Calculated properties

[r2SCAN+rVV10] HfMoSe3Te in P3m1: average volume per atom = 23.9 Å³ per atom
[PBEsol] SnWO5 in Cm, at 10 GPa: average volume per atom = 11.9 Å³ per atom
[SevenNet-l3i5 (machine-learned potential)] PbSi3C2Ge2 in Cmm2, -1% uniaxial strain along [001] (remark: doubtful: it relaxed to a cell whose proportions differ from the given one's by over 8%): strain energy per atom = 0.263 meV/atom, longitudinal stress in uniaxial tension (+) or compression (−) = -0.473 GPa
[PBEsol] CuGa2Al3O8 in Cm, +3.38% shear strain between [001] and [010]: avg. NN distance rNN = 1.827 Å, shortest bond length from Ga to its first coordination sphere = 1.801 Å, largest Ga–ligand distance in the first coordination shell = 1.890 Å
[PBE] ZnSiO3 in Pmn21: calculated energy band gap = 2.64 eV
[PBE] RbI in Pm-3m, on the lattice of CsI: ν_VRH = 0.322 [lab value: unstrained RbI (rock salt, Fm-3m): Poisson's ratio 0.304 (295 K, Hill average of measured single-crystal constants, ultrasonic pulse)]
[PBEsol] Ag5Zn8 in I-43m, +3% uniaxial strain along [111], other dimensions held (remark: doubtful): electronic density of states near the Fermi level (within about 0.4 eV) = 0.199 states/eV per atom, strain energy per atom = 5.225 meV/atom
[LDA] SnPt2S6 in P-31m: conduction-band effective mass = 0.73 mₑ
[PBE0] Al2PAs in P-4m2, +1.8% shear strain between [100] and [001]: calculated min. direct gap = 2.817 eV
[PBE] Al4PAs3 in Pmm2 (remark: doubtful): harmonic average of the effective mass of holes over crystal directions = 0.266 mₑ
[PBE] SrMg2Al2 in Cm: ρ = 2.430 g/cc, avg. NN distance rNN = 2.893 Å, unit-cell parameter a = 13.38 Å, b-axis length = 4.352 Å, c-axis lattice parameter = 10.20 Å, angle β between the conventional lattice vectors a and c = 118.9 deg
[PBE0] Al3PAsSb in Cm, +4.5% biaxial strain in the (001) plane, other dimensions held: calculated min. direct gap = 2.419 eV